a shorted capacitor of polar (Pca21) ZrO2 (001) between W(110) electrodes, 8 cation planes thick, bcc W strained to fit the film, abrupt single-domain model, polarization counted from cubic fluorite, with 1 O added for each outermost cation at its top interface, polarized toward the top interface by PBEsol with a finer k-mesh on r²SCAN+rVV10 geometries (remark: the same calculation in HSE06 missed its lab check) => electron barrier height for polarization directed away from the interface 1.27 eV, electron Schottky barrier height with polarization pointing toward the interface 1.07 eV, p-type SBH (polarization away from the interface) 2.57 eV, Schottky barrier for holes Φ<sub>Bp</sub> (P toward the contact) 2.77 eV